Calculated properties

Compound; Space group; System; Functional; Remark; Result; experiment
lanthanum titanium aluminum oxide La₃TiAl₂O₉; #164; (11-20) biaxial strain, ε_∥ = +3%, ε_⊥ = 0; DFT (r2SCAN); -; "average nearest-neighbor distance ⟨d_NN⟩ 2.081 angstrom; shortest Al–neighbor distance in the first coordination shell 1.903 angstrom; distance from aluminum to the furthest atom in its first coordination sphere 1.961 angstrom"; -
ZrSe3; Cmcm; -; HSE06+D3(BJ); -; calculated E_g 1.0 eV; ZrSe3 (ZrSe3 type, P21/m): optical gap = 1.25 eV
HfFe₄Al₈ intermetallic; #139; -; PET-OMat-S (machine-learned potential); -; average volume per atom 14 A^3/atom; -
ordered In₀.₆₂₅Ga₀.₃₇₅N; #12; -; optPBE-vdW; doubtful: it includes the strain energy of another functional's geometry; formation energy 0.2 eV atom⁻¹; -
tin lead silicide Sn₂Pb₅Si; #25; -; DFT (r2SCAN); -; "density 7.272 g/cm^3; average nearest-neighbor distance ⟨d_NN⟩ 2.856 angstrom; a-axis length 4.613 angstrom; length of lattice vector b 4.698 angstrom; unit-cell parameter c 13.71 angstrom; average distance from the Pb site to its 4 nearest neighbors 2.941 angstrom"; -
Ti5Ir; Cmmm; -; PET-OMAD-S (machine-learned potential); -; wavenumber of the lowest-lying optical phonon at the Brillouin zone centre (negative if imaginary) 59.93 1/cm; -
Cu2NbVO6; R3; -4.5% uniaxial strain along [0001], other dimensions held; mBJ; -; calculated E_g (direct) 0.625 eV; -
Sn3S2Te4; P3m1; +3% uniaxial strain along [11-20]; rev-vdW-DF2; -; "DOS within ~0.2 eV of E_F 0.435 states/eV per atom; uniaxial stress (+ tensile, − compressive) 0.867 GPa"; -